DFT results

[PBEsol] YLuGe2O7 [C2] (remark: doubtful: the cell and its end members may not have kept one structure): energy of mixing from Lu2Ge2O7 and Y2Ge2O7 in the C2/m structure = -3.011 meV/atom